We ran a collision-limit estimate on CCSD(T)//PBE0-D3(BJ) on the gas-phase reaction TaCl3(NH2)2 → TaCl3(NH2) + NH2 (remark: not checked against measurements) and found that its log10 of an upper bound on the high-pressure rate constant in s⁻¹ (200 °C) is -20.2, its log10 of an upper bound on the high-pressure rate constant in s⁻¹ (300 °C) is -13.4 and its log10 of an upper bound on the high-pressure rate constant in s⁻¹ (400 °C) is -8.6.
We ran PBEsol ΔSCF on r2SCAN+rVV10 geometries on an O atom (bonded to C) of intact adsorbed CO2 on (0001) face of ruthenium with 25% of its hcp hollows filled by oxygen in a 2×2 superstructure (0.99 nm⁻² coverage) (remark: not checked against measurements) and found that its core-level O 1s binding-energy shift (relative to O bonded to C in gaseous CO2, after adding the adsorbate-free surface's work function) is -2.17 eV.
We ran RPBE//rev-vdW-DF2 on *Ir(CH2CHCCH2) → *Ir + *CH2CHCCH2 on Ir(111) and found that its activation barrier from the adsorbed reactant is 0.78 eV.
When a Pca2_1 HfO2 (101) slab in vacuum (8 cation layers) (polar along c, each face carrying 3 × 2 F in place of 3 O per 36 Å²) is calculated with one-shot HSE06 on r2SCAN+rVV10 orbitals and geometries (remark: not checked against measurements; it may have no barrier to the lower form; only metastable), the change in ionisation energy from the bare film (from the bulk band edge, mean of both faces) is 2.90 eV.
We ran optB88-vdW on rev-vdW-DF2 geometries on an ordered monolayer of the thiol C8H18S (R-SH → RS* + ½ H2, R = octyl) on clean Au(111) (remark: this kind of calculation missed its lab check; without the metal adatoms that real thiolates bind; without the herringbone reconstruction) and found that its packing density with the lowest energy per molecule (out of 3.92, 4.58 and 5.49) is 4.58 molecules/nm².
We ran DD-RSH-CAM on B_{i} in 2H-MoTe2 (remark: a lower state may be missing; a charge may not be stable; this method missed its lab check on levels) and found that its zero phonon line (electron capture at charge +1) is 0.60 eV, its relaxation energy (electron capture at charge +1) is 0.19 eV, its mean phonon energy (electron capture at charge +1) is 23 meV, its lower bound on the Huang Rhys factor (electron capture at charge +1) is 8.3, its classical barrier to nonradiative capture (electron capture at charge +1) is 0.21 eV and its emission peak if radiative (electron capture at charge +1) is 0.41 eV.
When an O atom (bonded to 2 In and 1 Zn at 1.91 to 2.06 Å) in InGaZnO4 (amorphous) (quenched, defect-free, sample ID 1) is calculated with r2SCAN meta-GGA (remark: such values missed their lab check; a learned potential made the glass), the quadrupole coupling C_Q of ¹⁷O is 6.15 MHz and the field-gradient asymmetry η is 0.20.
When B-substituted wurtzite AlN (8.33% of all cation sites) with substitution limited to every second c-plane cation layer (Al44B4N48 cell at its equilibrium lattice parameters) is calculated with DFT-LDA (remark: the same calculation in r2SCAN+rVV10 missed its lab check), the electromechanical coupling kt² is 7.3 %.
When trigonal YAl2Si2 [#164] (r²SCAN geometry) is calculated with r2SCAN + spin-orbit coupling + Boltzmann transport with a constant mean free path (remark: not checked against measurements), the transverse orbital magnetoresistance Δρ/ρ (averaged over three axes, with field times mean free path at 100 T nm) is 0.73 %, the transverse orbital magnetoresistance Δρ/ρ (averaged over three axes, with field times mean free path at 1000 T nm) is 28 %, the longitudinal orbital magnetoresistance Δρ/ρ (averaged over three axes, with field times mean free path at 100 T nm) is 0.63 % and the longitudinal orbital magnetoresistance Δρ/ρ (averaged over three axes, with field times mean free path at 1000 T nm) is 29 %.
We ran RPBE//r2SCAN+rVV10 on restructured a-Si3N4 with NH2 and NH groups after adsorption of 5.2 HF molecules per nm² (1.16 nm^2 surface supercell) (remark: a rebuilt layer, which a real surface needn't reach; one patch of a glass that a learned potential made) and found that its shift of the vacuum level from the unmodified surface (against the potential deep in the slab) is 0.25 eV.
We ran r2SCAN meta-GGA on the (Te_{Si} + C_{Si}) complex in diamond cubic Si (charge +1, C3v symmetry, local vibrational mode: the only one, 2-fold degenerate) and found that its harmonic wavenumber is 708 cm-1, its harmonic wavenumber (64-site cell, one k-point) is 715 cm-1 and its harmonic wavenumber (¹³C in place of ¹²C at the defect's C) is 686 cm-1.
When layered h-Al0.67Sc0.33N (constrained flat) doped with 4.17 cat.% Be and with O on 4.17% of the anion sites (relaxed lattice parameters and positions (zero stress), one Al30Sc16Be2N46O2 SQS, no configurational averaging) is calculated with r2SCAN+rVV10 (remark: not checked against measurements), the lattice constant a is 3.417 Å and the lattice constant c is 4.290 Å.
We ran ωB97M-V//ωB97X-D3(BJ) on gaseous InMeI2 (name: diiodo(methyl)indium) (remark: not checked against measurements; probably a little low, as the bonds to iodine come out too short) and found that its vertical electron affinity is 0.33 eV and its anion vertical detachment energy is 2.59 eV.
We ran r2SCAN+rVV10 on the reaction 1/2 H2(g) → H(surface) on initially bare Pd(111), after adsorbing 7.6 H per nm² (0.79 nm² cell) (remark: this method missed its lab check; its electronic state is in doubt; r2SCAN+rVV10's magnetism here may be an artefact) and found that its mean reaction energy (from zero up to this coverage) is -0.61 eV and its mean reaction energy (from 5.1 per nm² up to this coverage) is -0.57 eV.
We ran RPBE at r2SCAN's lattice on N_{i} in monoclinic HfZrO4 [#7] (polar orthorhombic phase, Hf and Zr in alternate (001) planes, charge +3, C1 symmetry, local vibrational mode: the 2nd highest of 2) (remark: its lab check passed, but had no case like this; may lie within the host's longitudinal optical band) and found that its harmonic wavenumber is 766 cm-1.
We ran r2SCAN ΔSCF on r2SCAN+rVV10 geometries on a Mo atom (in C6H6Mo; bonded to 6 C, and to O and 3 Mo of the surface) of reacted Mo(C6H6)2 (split into C6H6Mo (on Mo and O) and C6H6 (with no bond to the surface)) on Mo(110) with one threefold-site O atom per two top-layer Mo atoms (2×1 periodicity) (0.89 nm⁻² coverage) (remark: its lab check passed, but had no case like this; other products may be lower; less sure for a transition metal in a compound) and found that its core-level Mo 3d5/2 binding energy (from the Fermi level, calibrated to one measured line) is 227.54 eV, its core-level Mo 3d5/2 binding-energy shift (relative to the substrate's own line) is -0.36 eV, its initial-state part of the Mo 3d5/2 shift (relative to the substrate's own line) is -0.27 eV and its final-state (screening) part of the Mo 3d5/2 shift (relative to the substrate's own line) is -0.09 eV.
When a vanadium dopant on a silicon site in orthorhombic TiSi2 [#70] (cell axes in order of increasing length a, b, c) is calculated with LAK + defect scattering theory (remark: not checked against measurements), the residual resistivity in the dilute limit (averaged over directions) is 24.2 μΩ cm per at.%.
When Si3Ge:Bi (P-4m2, [Bi] = 2.5×10²⁰ cm⁻³, 0.694% of Si sites) (ordered alloy, periodic array of neutral dopants, site beside 2 Si and 2 Ge, at the undoped r2SCAN lattice, site symmetry mm2, no spin-orbit coupling) is calculated with TASK on r2SCAN geometries (remark: the same calculation in HSE06 missed its lab check; another form is close in energy, and other methods may prefer it; the sampled k-points may miss some valleys), the optical effective mass (undoped host with as many electrons in jellium) is 0.446 m_e and the unscreened plasma energy (undoped host with as many electrons in jellium) is 0.881 eV.
When perovskite SrTiO3 with 4 Ca for Sr in 8 formula units (one quasi-random cell, (110) film at 0% biaxial strain, space group Pm, pseudocubic axes a ≤ b) is calculated with DFT-LDA (remark: the same calculation in r2SCAN+rVV10 missed its lab check; the perovskite cell's tilts and polarity may come from its cation order; for one orientation of the dopants; the cell is polar, so this may be a frozen ferroelectric's response; r2SCAN+rVV10 missed a lab check of how strain shifts anatase's soft mode; omits the quantum motion that keeps real SrTiO3 non-polar), the soft-mode frequency along a is 37 cm-1, the soft-mode frequency along b is 68 cm-1, the soft-mode frequency along c is 104 cm-1, the soft-mode share of the ionic permittivity along a is 0.81, the soft-mode share of the ionic permittivity along b is 0.15 and the soft-mode share of the ionic permittivity along c is 0.37.
When monoclinic (P21/c) ZrO2 with Sn on 25% of the cation sites (stress-free, one quasi-random Zr24Sn8O64 cell) is calculated with r2SCAN+rVV10, the monoclinic angle is 97.5 degrees and the volume per cation site is 35.27 Å³.
When the antipolar Pbca phase of HfO2 with Gd and Ta substituted on 3.12% and 3.12% of the cation sites, respectively (relaxed lattice parameters and positions (zero stress), one Hf30GdTaO64 SQS, no configurational averaging) is calculated with r2SCAN meta-GGA (remark: not checked against measurements), the shortest edge of the pseudocubic cell is 5.015 Å, the middle edge of the pseudocubic cell is 5.071 Å and the longest edge of the pseudocubic cell is 5.235 Å.
When the gas-phase silylation TiBr4 + SiH2Cl2 → Ti(SiHCl2)Br3 + HBr is calculated with transition-state theory with Eckart tunneling on PBE0-D3(BJ)//ωB97X-D3(BJ) (remark: not checked against measurements), the log10 of the rate constant in cm³ molecule⁻¹ s⁻¹ (100 °C, high-pressure limit) is -38.1, the log10 of the rate constant in cm³ molecule⁻¹ s⁻¹ (200 °C, high-pressure limit) is -33.0, the log10 of the rate constant in cm³ molecule⁻¹ s⁻¹ (300 °C, high-pressure limit) is -29.6 and the log10 of the rate constant in cm³ molecule⁻¹ s⁻¹ (400 °C, high-pressure limit) is -27.2.
We ran r2SCAN+rVV10 on near-interfacial V_O in an amorphous HfO2/InGa3Zn2O8 bilayer, both layers amorphous (5.5 Å into the amorphous HfO2 from interface 2, total charge 0, reaction: the O vacancy + H2 → 2 H on its cations) (remark: one path at one site in one model; the start was held apart, and is no minimum; the H2 is bound to the site; may include a change elsewhere in the stack; more than one step, with one saddle converged; a lower spin state wasn't relaxed; not checked against measurements) and found that its forward barrier is 0.22 eV.
When the aqueous conversion of [Sn(H2O)5]²⁺ (roughly square pyramidal, singlet) to [Sn(H2O)4]²⁺ (seesaw, singlet) (balancing H2O in the liquid state) is calculated with ωB97M-V/SMD//B3LYP-D4 with no outer waters (remark: not checked against measurements), the standard Gibbs energy change at 25 °C is 3.4 kJ/mol.
When INT2 for aqueous H3PO4-assisted Si–N hydrolysis of the Si3N4 model cluster Si(NH2)2F-NHSiH3 (3 further explicit waters, etchant at 1 mol/L, associative path; at this point: adduct) is calculated with ωB97M-V/SMD//B3LYP-D4, the Si-N Wiberg bond order (bond to the leaving group) is 0.82, the intrinsic atomic orbital charge on the central Si is 1.85 e, the intrinsic atomic orbital charge on the leaving N is -1.19 e and the Si-O Wiberg bond order (new bond) is 0.66.
When gas-phase MoOCl(NH2) fragmentation yielding MoOCl and NH2 is calculated with CCSD(T)//ωB97X-D3(BJ) (remark: not checked against measurements; some of this molecule's thresholds have a large triples correction; a ground state's spin is unsure), the bond dissociation energy at 0 K is 3.68 eV.
When the reaction NH2* + EtOH → OEt* + NH3 (EtOH = ethanol) on NH2/NH3-terminated AlN(0001), with NH2 on 3/4 and NH3 on 1/4 of the topmost Al atoms (at a gas pressure of 10 Pa, in a 1.00 nm² simulation cell) is calculated with transition-state theory on HSE06-D3(BJ)//r2SCAN+rVV10 (remark: r2SCAN+rVV10 missed its lab check on sticking probabilities; an unconfirmed saddle; the polar slab has an unscreened field; with estimated vibrations), the log10 of the net rate per site in s⁻¹, ignoring competing reactions (150 °C) is -31.2, the log10 of the net rate per site in s⁻¹, ignoring competing reactions (250 °C) is -25.4, the log10 of the net rate per site in s⁻¹, ignoring competing reactions (350 °C) is -21.5 and the log10 of the net rate per site in s⁻¹, ignoring competing reactions (450 °C) is -18.7.
When the reaction SiH2Cl2(g) → SiH2Cl* + Cl* (dissociative adsorption) at two bonded surface atoms (bare Ge and bare Ge) on otherwise H-saturated Si(110) (periodic surface cell, 1.25 nm²) is calculated with transition-state theory on HSE06-D3(BJ)//r2SCAN+rVV10 with a ωB97M-V cluster correction (remark: r2SCAN+rVV10 missed its lab check on barriers), the log10 of the rate constant of crossing the barrier in s⁻¹ (from the adsorbed state, 800 °C) is 9.4 and the log10 of the rate constant of crossing the barrier in s⁻¹ (from the adsorbed state, 1000 °C) is 9.8.
When a free-standing 0.54 nm thick (010) film of PtSi [Pnma] (3 atomic layers, 300 K, current along [100]) is calculated with RPBE on rescaled r2SCAN geometries (remark: not checked against measurements), the ballistic conductance per width is 3.62 G₀/nm, the ballistic conductance per cross-sectional area is 0.512 ×10¹⁵ S/m², the ratio to the bulk's ballistic conductance per area is 1.18 and the ratio to the bulk's conductivity (at the same constant relaxation time) is 0.803.
When Zr(C5H5)2Cl2(cr) (molecular crystal, SG P-1, 4 f.u./primitive cell) is calculated with rev-vdW-DF2, the mean Zr-Cl bond length is 2.457 Å, the mean Zr-C bond length is 2.519 Å, the shortest intermolecular Cl-H contact is 2.63 Å, the shortest intermolecular C-C contact is 3.21 Å and the shortest intermolecular H-H contact is 2.14 Å.
When 1,2-ethanedithiol adsorbed on clean Cu(111) (simulation cell cross-section 0.88 nm²) is calculated with RPBE//r2SCAN+rVV10 (remark: not checked against measurements), the molecular adsorption energy (negative if bound) is 0.28 eV.
When cubic ReO3 [#221] is calculated with RPBE + Boltzmann transport with electron-phonon scattering (remark: the same calculation in r2SCAN missed its lab check on Hall coefficients for a constant mean free path), the ordinary weak-field Hall coefficient at 295 K (negative if electron-like) is -2.81 ×10⁻¹⁰ m³/C and the phonon-limited Hall mobility at 295 K is 46 cm²/(V s).